compound & system & method & remark & result \\
\hline
pre-reaction complex in the gas-phase reaction of MoCl$_5$ with SiH$_3$NHSiH$_3$ to give Mo(N(SiH$_3$)$_2$)Cl$_4$ and HCl & doublet; second reactant: a molecular model of an imide bridge; surface modeled: silicon nitride & ωB97X-D3(BJ) & - & entropy with respect to the infinitely separated reactants (298 K, 1 bar) -204.5 J/(mol K); Hirshfeld fragment charge (first reactant) -0.07 e; spin density summed over the first reactant's atoms 0.98 \\
reactant complex of the gas-phase oxidative addition NbCp(CO)3 + HCl → NbHCpCl(CO)3 & total electron spin 0 & ωB97X-D3(BJ) & - & entropy with respect to the infinitely separated reactants (298 K, 1 bar) -130.7 J/(mol K); Hirshfeld fragment charge (first reactant) -0.20 e \\
post-reactive complex for Co(CH$_2$CHCH$_2$)(CO)$_3$ + BH$_3$ → CoH(CO)$_3$ + BH$_2$CH$_2$CHCH$_2$ (ligand exchange, gas phase) & total electron spin 0 & ωB97X-D3(BJ) & - & entropy with respect to the infinitely separated reactants (298 K, 1 bar) -152.6 J/(mol K); Co–B distance for the extra bond between the two reactants 2.62 Å; Mayer bond order of the additional Co–B bond between the two reactants 0.26; Hirshfeld fragment charge (first reactant) 0.19 e \\
product complex of the gas-phase reaction Hf(CH3O)(MeCp)2(CH3) + Si(NH2)4 → Hf(MeCp)2(CH3)(NH2) + Si(NH2)3(OCH3) & singlet; second reactant: a molecular model of an amino group; surface modeled: silicon nitride & ωB97X-D3(BJ) & - & entropy with respect to the infinitely separated reactants (298 K, 1 bar) -170.8 J/(mol K); Hirshfeld fragment charge (first reactant) 0.03 e \\
reactant complex of the gas-phase silylation Ni(acac)2 + Si2H6 → Ni(SiH3)(acac) + SiH3OC(CH3)(CHC(CH3)(O)) & triplet; acac: acetylacetonate & ωB97X-D3(BJ) & a ground state's spin is unsure & entropy with respect to the infinitely separated reactants (298 K, 1 bar) -164.7 J/(mol K) \\
entrance complex for the RuOF$_3$ + CH$_3$F abstraction channel of the gas-phase RuOF$_4$ + CH$_3$ reaction & total electron spin 1/2 & ωB97X-D3(BJ) & - & entropy with respect to the infinitely separated reactants (298 K, 1 bar) -100.6 J/(mol K); Ru–C distance for the extra bond between the two reactants 2.86 Å; Mayer bond order of the additional Ru–C bond between the two reactants 0.27; Hirshfeld fragment charge (first reactant) -0.07 e; spin density summed over the first reactant's atoms 0.16 \\
intermediate species in the vapor-phase oxidative addition RhCl(CO) + SiH$_2$Cl$_2$ → RhH(SiHCl$_2$)Cl(CO) & triplet spin state, new bonds formed and old bonds not yet broken & ωB97X-D3(BJ) & - & entropy with respect to the infinitely separated reactants (298 K, 1 bar) -140.7 J/(mol K); Rh–Cl distance for the extra bond between the two reactants 2.71 Å; Mayer bond order of the additional Rh–Cl bond between the two reactants 0.27; Hirshfeld fragment charge (first reactant) -0.07 e; spin density summed over the first reactant's atoms 1.80 \\
the product complex of the gas-phase ligand exchange GaF3 + AlCl3 → GaClF2 + AlCl2F & singlet & ωB97X-D3(BJ) & - & entropy with respect to the infinitely separated reactants (298 K, 1 bar) -161.4 J/(mol K); F–Al distance for the extra bond between the two reactants 1.80 Å; Mayer bond order of the additional F–Al bond between the two reactants 0.66; Hirshfeld fragment charge (first reactant) 0.03 e \\
initial complex formed between TiBr$_4$ and CH$_3$OH in the gas phase before protolytic cleavage to Ti(CH$_3$O)Br$_3$ and HBr & total electron spin 0 & ωB97X-D3(BJ) & - & entropy with respect to the infinitely separated reactants (298 K, 1 bar) -140.1 J/(mol K); Hirshfeld fragment charge (first reactant) -0.20 e \\
the reactant complex of the gas-phase reaction Ru(C2H5)Cp(CO) + SiH3OH → RuH(OSiH3)(C2H5)Cp(CO) & singlet; second reactant: a molecular model of a lone silanol, in its smallest model; surface modeled: silica & ωB97X-D3(BJ) & - & entropy with respect to the infinitely separated reactants (298 K, 1 bar) -160.5 J/(mol K); Hirshfeld fragment charge (first reactant) 0.10 e \\
entrance-channel complex of the gas-phase WOF$_4$ + BH$_3$ → WH(BH$_2$O)F$_4$ addition & total electron spin 0 & ωB97X-D3(BJ) (ωB97X-V for some structures) & - & entropy with respect to the infinitely separated reactants (298 K, 1 bar) -142.0 J/(mol K) \\
post-reactive complex for BCl$_3$ + Al(CH$_3$)$_3$ → BCl$_2$CH$_3$ + Al(CH$_3$)$_2$Cl (ligand exchange, gas phase) & total electron spin 0 & ωB97X-D3(BJ) & - & entropy with respect to the infinitely separated reactants (298 K, 1 bar) -170.6 J/(mol K); Cl–Al distance for the extra bond between the two reactants 2.30 Å; Mayer bond order of the additional Cl–Al bond between the two reactants 0.62; Hirshfeld fragment charge (first reactant) -0.04 e \\